A surface Hf atom (bonded to 6 O, and to O of the adsorbate; 1.2 Å below the adsorbate-free surface's top heavy atom) beside intact adsorbed CoCp(CO)2 on bare monoclinic HfO2(001) (coverage 0.95 per nm²) was studied in r2SCAN ΔSCF on r2SCAN+rVV10 geometries (remark: its lab check passed, but had no case like this; the surface is metastable, as it has a lower form; a bond of the surface opens; less sure, as electrons probably drifted into a level that the hole pulls down; less sure for a transition metal in a compound), where its hafnium 4f7/2 core-electron binding energy shift (ΔCEBE) from the same level in the substrate equals -0.12 eV and its final-state (screening) contribution to the Hf 4f7/2 binding energy shift from the substrate line equals 0.07 eV.